First-principles data

4H-silicon carbide (P6₃mc, #186), (Be_Si–Ti_Si) defect complex, 4H polytype, charge -2, on the Si site with 4 C at 1.89 to 1.90 Å and the Si site with 4 C at 1.88 to 1.89 Å, atom: Ti with 4 C at 1.93 to 2.09 Å, part of the defect by PBEsol ΔSCF on r²SCAN geometries (remark: such values missed their lab check, which had only other elements) → Ti 2p core-level binding energy shift relative to substitutional Ti on the Si site in charge state 0 -1.05 eV
Ge dangling bond backed by Ge_2O, with added OH, in the interface region of GeO₂ on a Ge(001) substrate, 0.8 Å into the Ge from interface 1 by HSE06 (remark: one site in one model; the passivant also bonds to other atoms; its depth differs with its charge) → net spin magnetic moment in charge state 0 0.00 μ_B
amorphous Ta2O5, reaction Ta-O + HBr → Ta-Br + H-O of one molecule with one Ta-O bond, at one 1.81 Å bond picked as typical, with the attacked Ta bonded to 5 O, and the leaving O to 2 Ta at an angle of 141° to the bond, in the product by r²SCAN+rVV10 (remark: a learned potential made the glass; other bonds change too; the molecule splits at another bond first; the attacked bond doesn't fully break; the search may have missed a lower form) → r(Ta_attacked–O_leaving) 2.05 Å, Ta(attacked)–Br(molecule) distance 2.64 Å, internuclear distance r from the transferred H to the Br of the attacking molecule 2.42 Å, distance between the leaving O and the transferred H 0.98 Å
H_i near the o-HfO₂(100)/a-SiO₂ interface, 4.0 Å into the orthorhombic HfO2 from interface 2, bonded to 1 O at charge +1, bonded to 3 Hf at charge -2 by HISS (remark: one site in one model; one charge is only metastable; its depth differs with its charge; the same calculation in HSE06 missed its lab check) → trap level E_t(-1/-2) referenced to E_V of orthorhombic HfO₂ 7.00 eV
the aqueous cleavage of the Ga-O bond of Ga(OH)2(H2O)-OZn(OH)(H2O)2 (a cluster model of an oxide of In, Ga, Zn or Sn, such as IGZO or ITO) by oxalic acid, 3 further explicit waters, etchant at 1 mol/L, a path on which the metal first binds the new group by LC-ωPBE-D3(BJ)/SMD//B3LYP-D4 (remark: this method missed its lab check; the change with temperature is unreliable; the metal has fewer neighbors than in many solids, so may react far more easily than its film; the metal may hold too few waters; ωB97M-V's barriers on metals are below measured ones; forms with a further bridge, which can be much lower, were left out) → per-bond log10 TST rate (rate in s⁻¹) for 1 M etchant at T = 80 °C 4.7
α-cristobalite SiO₂(101) with 4.9 Q³ silanols/nm², O atom (in C13H17O4Zr; bonded to C and O; accepting an H bond from O; one of 2 alike) of the adsorbed product of the step O-Zr(MeCp)2(OMe)* + O3 → O-Zr(MeCp)(OMe)(MeCpO3)* (earlier: Zr(MeCp)2Me(OMe) binds at O-H and loses Me as CH4), coverage 0.61 per nm² by r²SCAN ΔSCF on r²SCAN+rVV10 geometries (remark: not checked against measurements; the product may have lower forms; less sure, as electrons probably drifted into a level that the hole pulls down) → ΔBE(O 1s) vs. O bonded to O in O₃(g) -2.45 eV, final-state effect on the oxygen 1s core-level shift from oxygen bonded to another O atom in an isolated O₃ molecule -2.11 eV
aqueous cleavage of the Ge-H bond of Ge(GeH3)3-H (a cluster model of germanium) by acid hydrolysis with H3O⁺, 3 further explicit waters, etchant at 1 mol/L, direct path with no adduct by ωB97M-V/SMD//B3LYP-D4 (remark: this method missed its lab check; ωB97M-V's barriers for Ge and SiGe are far above those from measured etch rates) → gas-phase electronic contribution to the activation free energy at 25 °C 65.3 kJ mol⁻¹, implicit solvation contribution to the free energy barrier at 25 °C 21.3 kJ mol⁻¹, ZPE part of the Gibbs barrier (25 °C) 0.6 kJ mol⁻¹, thermal contribution to the activation enthalpy (excluding zero-point energy) at 25 °C -0.3 kJ mol⁻¹, ΔG‡ − ΔH‡ at 25 °C (entropic term, −TΔS‡) 56.4 kJ mol⁻¹
S penetration TS at NiSi(010) (Ni/Si-terminated), axes b < a < c, 1.7 S atoms/nm², between its most stable site up to 2.15 Å deep and that 2.15 to 4.3 Å deep by rev-vdW-DF2 (remark: the saddle leads to a state with a displaced host atom) → QTAIM charge of S -0.90 e
tantalum phosphide (I4₁md, #109), isolated 0.57 nm thick (001) slab, 4 atomic layers, unlike faces with the top one Ta-terminated, with 9 H atoms/nm² adsorbed in an ordered layer on the top face by PBEsol on rescaled r²SCAN geometries (remark: the relaxation wasn't fully converged; functionals differ widely on its moments) → DOS at E_F per conductor atom 0.852 states/(eV atom)
MFM capacitor at V = 0 (film: Pca21 ZrO₂ (001), both electrodes: W (110)), 8 cation planes thick, bcc W strained to fit the film, abrupt single-domain model, polarization counted from cubic fluorite, with 1/2 F added for each outermost cation at its top interface, polarized away from the top interface, at the interface that the polarization points away from by r²SCAN+rVV10 (remark: not checked against measurements) → N_contacts/A for O(film)–W(electrode) 17.5 per nm², d_min(O_film–W_electrode) 1.98 Å, average O(film)–W(electrode) contact distance 2.16 Å, N_contacts/A for F(film)–W(electrode) 5.0 per nm², d_min(F_film–W_electrode) 2.30 Å, average F(film)–W(electrode) contact distance 2.34 Å
Ni(PF₃)* → Ni* + PF₃* step on aluminum-terminated NiAl(100) by harmonic transition-state theory on optB88-vdW//rev-vdW-DF2 (remark: the same calculation in rev-vdW-DF2 missed its lab check on barriers; only an estimate, as no saddle converged) → decadic logarithm of the forward rate coefficient in s⁻¹ at 200 °C 1.3, decadic logarithm of the forward rate coefficient in s⁻¹ at 300 °C 3.4, decadic logarithm of the forward rate coefficient in s⁻¹ at 400 °C 4.8, log10 of the backward rate constant in site⁻¹ s⁻¹ at 300 °C and unit coverages -2.9
hydroxyl-covered monoclinic HfO₂(001) with a bridging OH density of 7.6 × 10¹⁴ cm⁻², O atom (bonded to C, and to Hf of the surface; accepting an H bond from O) of intact adsorbed hexafluoroacetylacetone (enol), coverage 0.95 per nm² by r²SCAN ΔSCF on r²SCAN+rVV10 geometries (remark: not checked against measurements; at best metastable, as a reacted form is lower) → core-level O 1s binding-energy shift relative to O bonded to C in gaseous Hhfac -2.37 eV, initial-state part of the O 1s shift (relative to O bonded to C in gaseous Hhfac) -1.18 eV, O 1s final-state (relaxation) shift relative to O bonded to C in gas-phase hfacH -1.19 eV